| compound | space group | system | theory | remark | result | lab value |
|---|---|---|---|---|---|---|
| CsBaI3 | Pnma | - | PBEsol+D3(BJ) | doubtful: it includes the strain energy of another functional's geometry | enthalpy of formation -2.1 eV per atom | - |
| TaW₂(001) | Fmmm | 13.5 Å film | DFT (PBEsol) | - | density of states within about 0.2 eV of the Fermi energy 0.604 states/eV per atom | - |
| C | - | F substituting for C in a sheet, 1 in 32 | DFT-LDA | doubtful: differences from other cells or methods may come from unequal k-meshes, smearings or other settings | total spin moment ms of the cell 0.237 μ_B; largest local spin magnetic moment μ_spin 0.015 μ_B | - |
| rhombohedral boron carbide | - | Va_{C} (q = 0) center (2-fold site), 30-atom cell, C-rich | MACE-MPA-0 (machine-learned potential) | - | formation energy E_f 0.5 eV | - |
| Rb₂SiF₆ (rubidium fluosilicate) | Fm-3m | - | r2SCAN meta-GGA | doubtful | lattice parameter along the a axis 8.385 angstrom | a = 8.47 Å (J1_1 (K2PtCl6 type), diffraction) |
| RbAgHfTe₃(010) | P2₁/m | 6.3 Å film | DFT-LDA | - | vacuum work function 4.4 eV | - |
| InGaSe₃ | R3c | - | DFT (PBE) | - | lattice parameter along the a axis 6.806 angstrom; lattice parameter c 18.34 angstrom | - |
| HfNb2CN2 | Imm2 | - | PET-OMat-S (machine-learned potential) | - | enthalpy of formation -1.1 eV per atom | - |